Computed values

r2SCAN run on amorphous InGaZnO4 of low density (5.24 g/cm³), H atom (of a hydroxyl; nearest O at 0.963 and 2.64 Å; its O has Zn at 1.95 Å (which has 4 O), In at 2.19 Å (6 O)) at interstitial H (charge -1; as a hydroxyl; nearest metals Zn at 2.5 Å, Ga at 2.7 Å, In at 2.9 Å, Ga at 3.3 Å and Ga at 3.6 Å) (remark: such values missed their lab check, which had only other elements; a learned potential made the glass; metals trap two of the electrons, and in HSE06 such forms are almost never as stable as charge +1; includes a lasting rearrangement of the glass) finished: electric quadrupole coupling constant C_Q of the ²H nucleus = 0.313 MHz, asymmetry parameter η of the electric field gradient tensor = 0.07